{"compound": "In8AlGaP6Sb4", "space_group": "C2", "method": "HSE03+SOC", "theoretical band gap [eV]": 0.35}
{"compound": "CrFCl2", "space_group": "Immm, orthorhombic", "system": "+1% biaxial strain in the (001) plane", "method": "vdW-DF-C09", "remark": "doubtful", "electron effective mass m* [m_e]": 0.94}